Calculated properties

- Ru(0001) with adsorbed CHCCHCCHCHO: rev-vdW-DF2 (remark: this method missed its lab check on binding energies) G_ads (harmonic), 10 Pa, 200 °C -4.80 eV, G_ads (harmonic), 10 Pa, 300 °C -4.45 eV, G_ads (harmonic), 10 Pa, 400 °C -4.10 eV
- Mo(321) with adsorbed CH3Br: optB88-vdW//rev-vdW-DF2 (remark: the same calculation in rev-vdW-DF2 missed its lab check on binding energies) G_ads (harmonic), 10 Pa, 200 °C 0.04 eV, G_ads (harmonic), 10 Pa, 300 °C 0.26 eV, G_ads (harmonic), 10 Pa, 400 °C 0.47 eV